First-principles data

With DFT-HSE06, we obtain for MgCdZnSe2S (P1) a calculated band gap of 2.5 eV. With DFT-HSE06, we obtain for CsKTeSe (P3m1) (+2.4% uniaxial strain along [11-20]) a calculated smallest direct gap of 1.805 eV, a hole mass (harmonic mean over directions) of 1.771 m_e, an energy relative to the unstrained cell of 0.411 meV/atom and a uniaxial stress, positive in tension of 0.380 GPa. Calculations on LuPtC2 (P4/nmm) with PET-OMat-S (machine-learned potential) (remark: without LO-TO splitting) yield a top optical phonon of 1288 cm⁻¹. With DD-r2SCANH, we obtain for C8H6BrN3O2 (P-1) (-2.4% biaxial strain in the (001) plane) a calculated smallest direct gap of 5.519 eV. With DFT-PBEsol, we obtain for Ta2V2C3 (R3m) an energy of formation of -0.5 eV per atom. Calculations on Hf4ZrRh (P4/mmm) (uniaxial [001] strain of -1%) with DFT-PBEsol yield a reflectance at 589 nm of 55.21 %, a refractive index at 589 nm of 3.178, an extinction coefficient at 589 nm of 3.305, a refractive index at 193 nm of 1.348 and an extinction coefficient at 193 nm of 2.355. With DFT-PBEsol, we obtain for Mg2Pt2Ga (Immm) an energy of formation of -0.8 eV per atom. Calculations on ScOCl (Pmmn) with HSE12 yield a calculated band gap of 6.5 eV. With MS1, we obtain for Ge2ZrTiO6 (Pm) an energy of formation of -2.4 eV per atom. With MN15-L, we obtain for NbMoPt6 (P4/mmm) (-1.5% biaxial strain parallel to (001)) a density of states within about 0.2 eV of the Fermi level of 0.641 states/eV per atom, a spin polarisation near the Fermi level of 81.79 % and a largest spin moment on one atom of 2.271 μB. Calculations on Rb2UBr6 (Fm-3m) with PBEsol+SOC yield a largest spin moment on one atom of 1.658 μB and a largest orbital moment on one atom, in size of 3.252 μB. Calculations on LiTaO2 (P-6m2) with DFT-r2SCAN yield a volume of 10 Å³ per atom. With DFT (LDA), we obtain for Ba2ScTaO6 (P4/mmm) a volume of 13 Å³ per atom. With PET-MAD-S 1.6 (machine-learned potential), we obtain for PbSnSeTe (P4mm) (+3% uniaxial strain along [001]) a volume of 32 Å³ per atom. With MACE-MPA-0 (machine-learned potential), we obtain for SrLaPd2As2 (Imm2) an energy of formation of -1.1 eV per atom. With DFT-PBEsol, we obtain for TiCrIr6 (P-6m2) a bulk modulus of 345 GPa.